At the PBE level, BaPd5 in No. 191 shows a ΔH_f of -0.35 eV per atom.

At the HSE06 level, KVF6 in P-31c shows a calculated direct band gap of 5.21 eV.

At the PBE level, Nd2FeOs3B4 in C2 (no spin) shows a K_0 of 184 GPa.

At the optB86b-vdW level, Cd(NH3)(NH2)I in Cm shows a calculated band-gap energy of 1.82 eV.

According to r2SCAN, Cu2Fe5S8 in No. 1 has a ΔE = E(FM) − E(lowest order, noncollinear included) of 418 meV per magnetic atom.

At the HSE06 level, LuZnGaO4 in No. 160 shows a calculated band-gap energy of 4.04 eV.

At the r2SCAN level, Rb3NiO3 in No. 102 shows a net spin moment of 0.43 μB per atom.

According to r2SCAN+rVV10, AgAuTcI6 in No. 146 has a largest local moment of 2.18 μB, a saturation magnetisation μ_0M_s of 0.00 T and a FM stabilisation energy against the most favourable competing order of -22 meV per magnetic atom.

At the r2SCAN+rVV10 level, K3TaTe4 in No. 217 shows a density of 4.44 g cm⁻³, an energy relative to competing phases of 19 meV/atom and a cohesive energy per atom of 3.56 eV per atom.

According to PBE, HfAl2Ge in No. 139 has a volume of 17.3 Å³ per atom.

According to r2SCAN, Fe2Se3 in Cc has a FM stabilisation energy against the most favourable competing order of -511 meV per magnetic atom.

According to r2SCAN, MgCoH3 in No. 62 has a calculated direct band gap of 1.82 eV.

At the PBE level, Na2LiCuTe2 in No. 72 shows a calculated direct band gap of 1.25 eV.

At the r2SCANh level, SrLa2F8 in No. 123 shows a volume of 17.6 Å³ per atom.

At the r2SCAN level, Fe2Co2Rh in No. 166 shows a volume of 12.1 Å³ per atom.

At the PBE level, PbSiO3 in No. 33 shows a calculated direct band gap of 3.59 eV.